## CuPt-ordered InAs$_{0.5}$Sb$_{0.5}$ in R3m, -1.6% biaxial strain in the (11-20) plane
LDA results
cell volume per atom: 30 Å³/atom

## AsTe2I in Pmma, on the lattice of AuTe2I
PBEsol results
density of states within about 0.2 eV of the Fermi energy: 0.586 states/eV per atom

## NiLiO$_6$I in P312
PBE results
remark: doubtful
total (electronic + ionic) dielectric constant: 16

## HSbTe$_3$ in R$\bar{3}$
PET-OMat-S (machine-learned potential) results
softest optical mode frequency at q = 0 (negative if unstable): -811.4 cm-1

## Ta$_2$HfV$_2$C$_5$ in Immm, +1.6% biaxial strain in the (010) plane
PBEsol results
energy relative to the unstrained structure: 11.23 meV atom⁻¹
average in-plane stress (tensile positive): 10.99 GPa

## Sm2TiAlO6 in P4/mmm, at 1.5 GPa
PBE results
density of states within about 0.2 eV of the Fermi energy: 1.477 states/eV per atom
spin polarization ratio near the Fermi energy: 98.85 %
largest local magnetic moment (spin contribution): 5.300 μ_B

## CdZnCl4, sheet
HSE06 results
calculated direct band gap: 5.495 eV

## ordered Ba$_{0.5}$Sr$_{0.5}$HfO$_3$ in P4/mmm
PBEsol results
cell volume per atom: 14 Å³/atom

## ordered Hg$_{0.5}$Zn$_{0.5}$S$_{0.625}$Se$_{0.375}$ in Cm, +3% uniaxial strain along [100]
PBEsol results
energy relative to the unstrained structure: 4.197 meV atom⁻¹
tension-positive uniaxial stress: 1.992 GPa

## KBiZr2O6 in C2/m
PBE results
formation energy from the elements: -2.5 eV per atom

## Si$_7$C in P$\bar{4}$3m
r2SCAN results
cell volume per atom: 17 Å³/atom

## α-titanium
EAM (force field) results
remark: without LO-TO splitting
ω$_{max}$(Γ): 288 cm-1

## hafnium silicate in F$\bar{4}$3m, -1% biaxial strain in the (001) plane
HSE06@PBE results
calculated direct band gap: 6.367 eV

## ordered In$_{0.4}$Ga$_{0.4}$Al$_{0.2}$As in Imm2, Imm2 order with 40% unlike pairs
HSE06@PBE results
calculated band gap: 0.9 eV

## Ga$_2$InP$_3$ in P3m1, -1% uniaxial strain along [0001]
GFN1-xTB (tight binding) results
energy relative to the unstrained structure: 0.828 meV atom⁻¹
tension-positive uniaxial stress: -1.141 GPa

## ordered MgZr$_{0.5}$Ti$_{0.5}$O$_3$ in P4/mmm
SevenNet-l3i5 (machine-learned potential) results
cell volume per atom: 13 Å³/atom